* CoTeBr [Pmmn, no. 59], neutral Br_Te defect, 24-atom supercell: rVV10 density of electronic states g(E) within roughly 0.4 eV on either side of the Fermi level 0.716 states/eV per atom, spin polarisation near the Fermi level -3.87 %, total magnetization of the cell 0.937 μB, highest spin magnetic moment among all atomic sites 0.521 μB
* Sc4AsTe3Se [Cm]: DFT (PBEsol) formation energy per atom -1.30 eV/atom
* CaMg2Au2 [I4/mmm, no. 139], Hf_Ca defect, sublattice concentration 1/5: rSCAN density of electronic states g(E) within roughly 0.4 eV on either side of the Fermi level 0.445 states/eV per atom
* Zn7S2Se5 [Cm, no. 8], neutral V_Se defect (site 5 of 5), 42-atom supercell: HSE06 hybrid DFT theoretical maximum bandgap in the neighbourhood of the Fermi energy 2.379 eV, theoretical highest occupied to lowest unoccupied eigenvalue gap 2.379 eV